Task: estimate the HISS result for oxygen vacancy (V_O) close to the interface between amorphous Al$_2$O$_3$ and amorphous SiO$_2$ (5.2 Å into the amorphous Al2O3 from interface 1, at a site bonded to 4 Al) (remark: one site in one model; a metastable level in HSE06; a nearby site is lower; a lower state of another sort isn't counted; includes a wider rearrangement of the stack; not converged with the cell's size; a lower structure may be missing; the same calculation in HSE06 missed its lab check).
Answer: thermodynamic transition level ε(+2/+1) relative to the valence band maximum of amorphous Al$_2$O$_3$ 5.47 eV